Computed values

We ran HSE06 on a vacancy on an O site with Cl incorporated, near the interface of SiO2 on Si3N4 (in the amorphous Si3N4, 0.2 Å away from interface 1) (remark: one site in one model; a metastable level; this method missed its lab check) and found that its (+1/0) charge transition level above the VBM of amorphous Si3N4 is 2.49 eV.
When missing N atom near the interface of amorphous Al2O3 with amorphous Si3N4 (3.1 Å deep in the a-Si3N4 layer measured from interface 2, bonded to 3 Si) is calculated with TASK (remark: one site in one model; a metastable level in HSE06; the same calculation in HSE06 missed its lab check), the (0/-1) charge transition level above the VBM of amorphous Si3N4 is 2.03 eV.